First-principles data

pristine TiN(100) against an amorphous SiO₂ surface carrying 4.1 OH groups per nm², initial uptake of tricarbonyl(1,3-cyclohexadiene)ruthenium after the inhibitor butanal (100 Pa; a layer with a one-molecule gap in each cell wherever it stays), precursor pressure of 10 Pa
functional: transition-state theory on r2SCAN+rVV10 (no better than guessing on published processes)
remark: this method missed its lab check on sticking probabilities; first steps on ideal surfaces, not a film's selectivity; one patch of a glass that a learned potential made; the limits are for a further step that takes 1 s or no time; the slab has a lower form; this approach missed its lab check on selectivity; uptake on SiO2 may be too low; uptake on TiN(100) is rough
lower limit of lg(r_TiN(100)/r_SiO₂) at 150 °C: -19.4
lower limit of lg(r_TiN(100)/r_SiO₂) at 250 °C: -15.7
lower limit of lg(r_TiN(100)/r_SiO₂) at 350 °C: -13.2
upper bound of the log10 uptake-rate ratio of TiN(100) to SiO₂ at 150 °C: -8.3
upper bound of the log10 uptake-rate ratio of TiN(100) to SiO₂ at 250 °C: -4.6
upper bound of the log10 uptake-rate ratio of TiN(100) to SiO₂ at 350 °C: -4.2